According to r2SCAN+SOC, HfIn3 (Fmmm) has an electronic DOS in a window of about ±0.4 eV centered on the Fermi energy of 0.332 states/eV per atom.